Simulation summary

| compound | space group | system | theory | remark | top optical phonon [cm-1] |
|---|---|---|---|---|---|
| Be2Zn3Se4Te | R3m | -3% biaxial strain in the (11-20) plane, other dimensions held | DFT-PBEsol | without LO-TO splitting | 583 |
| In4NPAs2 | P3m1 | +3% biaxial strain in the (10-10) plane, other dimensions held | DFT-PBEsol | without LO-TO splitting | 461 |
| scandium(III) selenide (Sc2Se3) | #12 | - | DFT-PBEsol | without LO-TO splitting | 300 |
| ordered Hg0.2Zn0.8Te0.8S0.2 | #82 | - | Stillinger-Weber (force field) | without LO-TO splitting | 409 |
| stannite copper zinc germanium selenide | - | uniaxial [100] strain of -1.2% | DFT-r2SCAN | without LO-TO splitting | 266 |
| intermetallic Ta5W | #164 | - | DFT-r2SCAN | without LO-TO splitting | 179 |
| Cs2OsO2Cl4 | C2/m | - | DFT-HSE06 | without LO-TO splitting | 993 |
| Cd3Mg3Se5Te | #156 | - | PET-MAD-S 1.6 (machine-learned potential) | without LO-TO splitting | 323 |
| AsGa7P6 | #160 | - | PET-MAD-S 1.6 (machine-learned potential) | without LO-TO splitting | 382 |
| Cs3K2AuSb2 | R-3m | - | DFT-r2SCAN | without LO-TO splitting | 160 |
| Ca2Ag2SeTeF2 | P4mm | on the lattice of Sr2Ag2SeTeF2 | DFT-HSE06 | without LO-TO splitting | 258 |
| intermetallic Mo2Al | #164 | - | DFT-PBEsol | without LO-TO splitting | 308 |
| CdHg5S2Se4 | #1 | -0.5% equibiaxial strain in (001) | DFT-PBEsol | without LO-TO splitting | 267 |
| intermetallic BaCuIn | #187 | - | DFT-HSE06 | without LO-TO splitting | 124 |
| As2BaGeO8 | #12 | +1% biaxial strain parallel to (001), zero out-of-plane strain | DFT-HSE06 | without LO-TO splitting | 954 |
| ordered In0.4Al0.6P0.4As0.6 | #160 | - | DFT-PBEsol | without LO-TO splitting | 424 |
| LuMgNO | #123 | in the LuFeNO lattice | DFT-HSE06 | without LO-TO splitting | 591 |
| C5Si3Ti2 | #119 | - | DFT-PBEsol | without LO-TO splitting | 845 |
| niobium titanium aluminum boride (NbTi2AlB) | #123 | in the HfTi2AlB lattice | DFT-r2SCAN | without LO-TO splitting | 697 |
| ordered Hg0.6Zn0.4S | #160 | - | PET-MAD-S 1.6 (machine-learned potential) | without LO-TO splitting | 329 |
| CoMnCr4Se8 | F-43m | - | DFT-PBEsol | not the ground state; without LO-TO splitting | 270 |
| sodium cesium niobium oxide (Na2CsNbO4) | #121 | -2% equibiaxial strain in (001) | vdW-DF3-opt2 | without LO-TO splitting | 796 |
| TiAuAl2 | P4/mmm | - | vdW-DF-cx | without LO-TO splitting | 349 |
| intermetallic NiCuAg3 | #8 | at 4 GPa | EAM (force field) | without LO-TO splitting | 201 |